DFT (r2SCAN) run on PtZnPb2O6 in R3, R3 order with 74% unlike pairs (remark: doubtful: it includes the strain energy of another functional's geometry) finished: E − E(R3 order, 68% unlike pairs) = -17.88 meV/atom